First-principles data

- α-quartz SiO<sub>2</sub> (0001) face, 9.7 geminal silanols per square nanometre, after adding 4.2 HCl units per square nanometre, recoil ejection of Cl from the surface, kick along the outward normal to the Cl atom, which has no covalent bonds to the surface and lies 1.03 Å below the highest atom, 1.44 nm² cell at 0 K, one trajectory after a recoil of 2.07 eV, the departing fragment being the kicked atoms with any ligands that hung on them, less any that have broken away: r²SCAN molecular dynamics (remark: may be off, as the trajectory didn't conserve energy well) retarding force on the leaving fragment at 16.3 fs 0.78 eV/Å, retarding force on the leaving fragment at 32.8 fs 0.61 eV/Å, retarding force on the leaving fragment at 52.3 fs 0.63 eV/Å, retarding force on the leaving fragment at 73.3 fs 0.67 eV/Å, retarding force on the leaving fragment at 98.8 fs 0.37 eV/Å, retarding force on the leaving fragment at 125.8 fs 0.04 eV/Å
- GaN, Cd–S defect pair (CdGa–SN), q = 0: DFT (r2SCAN) Bader effective charge of an individual N atom at a distance of 4.0 Å from the defect center -1.61 e, average Bader charge of 2 Ga atoms 4.0 Å from the defect center 1.61 e, average Bader charge of 2 N atoms 4.2 Å from the defect center -1.61 e
- a-In–Ga–Zn–O with cation ratio In:Ga:Zn = 2:3:1, O atom (neighbours Zn at 1.98 Å (which has 5 O), In at 2.14 Å (6 O), In at 2.22 Å (4 O), In at 2.35 Å (6 O); 3.53 Å from the defect) at an O vacancy (charge 0; the missing O was bonded to 1 In, 1 Ga and 1 Zn; nearest metals In at 1.8 Å, Ga at 2.0 Å, Zn at 2.2 Å, In at 3.3 Å and In at 3.5 Å): LAK on r²SCAN geometries (remark: such values missed their lab check; a learned potential made the glass; includes a lasting rearrangement of the glass) ¹⁷O quadrupole coupling C_Q (eQV_zz/h) -1.74 MHz, electric field gradient asymmetry parameter 0.23
- protolysis reaction MoBr₄(g) + (CH₃)₂NNH₂(g) → Mo(CH₃N(CH₃)NH)Br₃(g) + HBr(g): PBE0-D3(BJ)//ωB97X-D3(BJ) (remark: the same calculation in ωB97M-V missed its lab check on transition metals' reaction enthalpies) molar reaction enthalpy Δ<sub>r</sub>H at T = 298 K -13.9 kJ/mol
- rutile TiO2 (P42/mnm), Os on Ti's site, charge +4: DFT (r2SCAN) average Bader charge of 4 O atoms 1.8 Å from the defect center -0.95 e, average Bader charge of 2 O atoms 1.9 Å from the defect center -1.01 e, average Bader charge of 2 Ti atoms 3.1 Å from the defect center 2.31 e, average Bader charge of 7 O atoms 3.5 Å from the defect center -1.15 e, Bader effective charge of an individual Ti atom at a distance of 3.7 Å from the defect center 2.34 e, average Bader charge of 2 O atoms 4.6 Å from the defect center -1.13 e
- CH<sub>2</sub>C(CH<sub>2</sub>)NCH adsorbed on the (010) surface of NiSi with mixed Ni/Si termination (lattice parameters b < a < c): rev-vdW-DF2 shortest C–Si bond length between adsorbate and surface 1.85 Å, shortest N–Si bond length between adsorbate and surface 1.88 Å, shortest C–Ni bond length between adsorbate and surface 2.19 Å, longest C-N bond length in the adsorbate 1.41 Å, longest intra-adsorbate C-C bond length 1.50 Å
- borophosphosilicate glass (BPSG) with 3 B and 2 P atoms per 14 Si atoms (Si<sub>28</sub>B<sub>6</sub>P<sub>4</sub>O<sub>75</sub> cell), reaction Si-O + H2S → Si-SH + H-O of one molecule with one Si-O bond, single typical site: bond length 1.62 Å, Si under attack with 4 O neighbors, departing O with 2 Si neighbors and a bond angle of 136°: transition-state theory on r²SCAN+rVV10 (remark: not checked against measurements; the glass is a bond-switching model; no tunnelling or back reaction) log₁₀ A (pre-exponential factor A in s⁻¹, with zero-point correction, 900 °C) 12.6
- third intermediate in the aqueous cleavage of the Si-B bond of SiF3-BH3⁻ (a cluster model of boron-doped silicon) by OH⁻, 3 further explicit waters, etchant at 1 mol/L, associative path; at this point: adduct: ωB97M-V/SMD//B3LYP-D4 (remark: continuum solvation is poor at so high a charge) WBI(Si–B_leaving) 0.28, IAO partial charge of the central Si 1.91 e, q<sub>IAO</sub>(leaving B) -0.39 e, Si–O Wiberg index for the newly created bond 0.87
- Hf-O bond-breaking reaction in wet etching of Hf silicate by aqueous HF (cluster model HfF<sub>3</sub>-OSi(OH)<sub>3</sub>), 3 extra explicit H2O, [etchant] = 1 M, incoming ligand coordinates to the metal first: r²SCAN-D4/SMD//B3LYP-D4 (remark: this method missed its lab check; in ωB97M-V/SMD it lies below a neighboring minimum, so is no barrier from that side; includes the metal's uptake of water; the metal may hold too few waters; forms with a further bridge, which can be much lower, were left out) Gibbs free energy of the second transition state (H transfer) relative to the separated reactants at 25 °C -92.9 kJ/mol
- fluorinated hexagonal La2O3(0001), with 15.0 F per nm², band of the La-F stretch of F bonded to three La (mixed with the symmetric La-F stretch of F bonded to two La; antisymmetric La-F stretch of F bonded to three La; one mode per cell), 1.2 nm² supercell: r²SCAN+rVV10 (remark: one of several forms of this termination; less sure, as it couples to atoms that were held) share of the assigned vibration in the band 30 %
- amorphous In-Ga-Zn oxide (In:Ga:Zn = 1:2:1), O atom (bonded to 1 In and 2 Ga; 3.30 Å from the defect) at an O vacancy with one H 3.5 Å away (charge -1; as H on metal; the missing O was bonded to 1 In and 2 Ga; the metals nearest to the vacant site are In at 1.5 Å, Ga at 1.7 Å, In at 2.6 Å, Ga at 2.9 Å and Ga at 3.2 Å): DFT (r2SCAN) (remark: such values missed their lab check; a learned potential made the glass; metals trap two of the electrons, and in HSE06 such forms are almost never as stable as charge +1) ¹⁷O quadrupole coupling C_Q (eQV_zz/h) 5.72 MHz, electric field gradient asymmetry parameter 0.39
- a-In–Ga–Zn–O with cation ratio In:Ga:Zn = 1:4:1, Ga atom (bonded to 5 O; to 4 O without the defect; 3.88 Å from the defect) at an O vacancy holding two H (charge 0; as two H on metals; the missing O was bonded to 3 Ga; nearest metals Ga at 2.1 Å, Ga at 2.3 Å, Ga at 2.9 Å, Zn at 3.0 Å and Ga at 3.2 Å): DFT (r2SCAN) (remark: not checked against measurements; a learned potential made the glass; includes a lasting rearrangement of the glass; with the core hole its sign may differ) initial-state Ga 1s binding energy relative to the average for gallium in the defect-free film -0.36 eV, initial-state gallium 1s core-electron binding energy minus that of the same atom without the defect -0.05 eV
- clean Ge(111)-2x2, adatom model, reaction PH2C(CH3)3(g) → PH2* + C(CH3)3* (dissociative adsorption; PH2 goes to the Ge rest atom and C(CH3)3 to the Ge adatom) at an adatom and the nearest rest atom (bare Ge and bare Ge), surface cell area 1.66 nm²: rev-vdW-DF2//r²SCAN+rVV10 (remark: r2SCAN+rVV10 missed its lab check on barriers) transition-state energy relative to the adsorbed state 1.36 eV, E<sub>TS</sub> relative to separated reactants 0.75 eV, ΔE‡_overall, largest rise from any state to a subsequent one 1.36 eV
- aqueous-phase reaction between H₂O₂ and AlCl₂(SbH₂)(H₂O) forming H₂O and AlCl₂(OSbH₂)(H₂O), undissociated molecules at 1 mol/L in pure water, no explicit solvent: r²SCAN-D4/SMD//B3LYP-D4 (remark: checked against only a few measurements) reaction free energy at 25 °C -433.8 kJ/mol
- fluorine incorporated in place of oxygen in an amorphous oxide of In, Ga and Zn in the atomic ratio 1:3:6, O site with Ga–O = 1.87 Å and Zn–O = 1.97, 2.05, 2.05 Å before defect formation: hybrid DFT (HSE06) (remark: a learned potential made the glass; not checked against measurements; one site in one model; includes a lasting rearrangement of the glass) Fermi level, counted upwards from the conduction band minimum, at which the ion takes two electrons and parts into a neutral O vacancy and a distant ion (charge +1) 0.48 eV
- gaseous MgCpCl⁺, doublet, cation of: chloro(cyclopentadienyl)magnesium: ωB97X-D3(BJ) shortest Mg–C bond length (central atom to ligand) 2.424 Å, center-to-ligand d<sub>max</sub>(Mg–C) 2.456 Å, distance between Mg and Cl 2.133 Å, angle at Mg between Cl and the center of the Cp ring 179 degrees